| crystal | case | theory | remark | result |
|---|---|---|---|---|
| wet chemical oxidation of the Si-Si bond of SiF3-SiH3 (Si cluster model) with aqueous H2SO5 | extra explicit H2O: 3, etchant: 1 M and preassociated, oxidation: multistep | r2SCAN-D4/SMD//B3LYP-D4 | this method missed its lab check; in ωB97M-V/SMD it lies below a neighboring minimum, so is no barrier from that side | ΔG‡(TS1) vs. separated reactants (Si–O formation + H transfer, 25 °C) 43.3 kJ mol⁻¹ |
| Se vacancy with added 2 H near the interface of amorphous Al2O3 on monolayer WSe2 | d = 1.6 Å from interface 1 into ML WSe2 | r2SCAN+rVV10 | one site in one model; includes a wider rearrangement of the stack; not checked against measurements | passivation energy gain relative to 2 free H atoms (positive = bound), for charge 0 both with and without the added atoms 5.32 eV; passivation energy gain relative to 2 free H atoms (positive = bound), for charge -1 both with and without the added atoms 5.28 eV; passivation energy gain relative to 2 free H atoms (positive = bound), for charge -2 both with and without the added atoms 5.86 eV; binding energy (positive if bound) relative to 2 free H atoms (Fermi level at the VBM of monolayer WSe2) 6.35 eV; binding energy (positive if bound) relative to 2 free H atoms (Fermi level at mid-gap of monolayer WSe2) 5.41 eV; binding energy (positive if bound) relative to 2 free H atoms (Fermi level at the CBM of monolayer WSe2) 5.60 eV |
| O/Ag(111) with 27.8 O atoms nm⁻² adsorbed on the originally clean surface | reaction H2O(g) → O(surface) + H2(g), 0.86 nm^2 surface supercell | rev-vdW-DF2//r2SCAN+rVV10 | r2SCAN+rVV10 missed its lab check; a rebuilt layer, which a real surface needn't reach; the slab may be too thin | ΔEr averaged over coverage from 0 to this value 2.11 eV |
| reaction Rh(MeCp)(chd)* → Rh(chd)* + (MeCp)* on Rh(211) precovered with 7.9 O per nm² | 1.78 nm² cell, chd: 1,3-cyclohexadiene | harmonic transition-state theory on r2SCAN+rVV10//rev-vdW-DF2 | the same calculation in rev-vdW-DF2 missed its lab check on clean surfaces' barriers; the layer rearranges into a higher form than its reference, and a lower one may exist; the slab's lower magnetic state isn't used; may be too fast, as any rise to the separated fragments isn't counted | log10 of the probability of reaction per impinging gas molecule at 300 °C, provided the layer does not block it 0.0 |
| a-In-Ga-O (cation ratio In:Ga = 2:1) | In atom (bonded to 6 O at 2.02 to 2.27 Å), quenched, defect-free, sample ID 6 | r2SCAN | such values missed their lab check, which had only other elements; a learned potential made the glass | ¹¹⁵In quadrupolar coupling constant C_Q -210 MHz; electric field gradient asymmetry parameter 0.76 |
| (110)-oriented silicon with hydrogen surface termination outside the reaction site | band of the Si-H stretch of SiH bonded to Ge and two Si (one mode per cell) beside the reacting site before the step SiH3CH3(g) → SiH2CH3* + H* (at two bonded surface atoms (bare Ge and bare Ge)), supercell cross-section 1.3 nm² | r2SCAN+rVV10 | - | harmonic frequency 2129 cm⁻¹; anharmonic vibrational frequency in the Morse approximation 2048 cm⁻¹; harmonic frequency of the deuterated isotopologue (D replacing H) 1531 cm⁻¹ |
| GaN(0001) with 75 % Cl coverage relative to top-layer Ga | ligand transfer Cl* + Al(CH3)3 → CH3* + AlCl(CH3)2, which hands CH3 to a top Ga atom (originally bonded to 3 N and 2 Cl), 1.05 nm^2 surface supercell | HSE06-D3(BJ)//r2SCAN+rVV10 | r2SCAN+rVV10 missed its lab check on barriers; the polar slab has an unscreened field; the saddle may be that of another motion | ETS − EIS 0.69 eV; energy of the transition state relative to the isolated reactants 0.16 eV; reverse reaction barrier with the products still adsorbed 1.33 eV; maximum energy climb along the path through desorption, from any state to a later one 0.69 eV |
| α-cristobalite SiO2 (101) with silanol number αOH = 4.9 nm⁻² (single silanols) | N atom (in C8H21HfN2S; bonded to 2 C and Hf; one of 2 alike) of the adsorbed product of the step O-Hf(NEt2)3* + H2S → O-Hf(NEt2)2(SH)* + HNEt2 (earlier: Hf(NEt2)4 binds at O-H and loses NEt2 as HNEt2), adsorbed at a surface density of 0.61 × 10¹⁴ per cm² | HSE06 ΔSCF on r2SCAN+rVV10 geometries | not checked against measurements; the product may have lower forms | N 1s binding energy shift with respect to N bonded to 2 C and Hf in gas-phase tetrakis(diethylamido)hafnium 0.02 eV |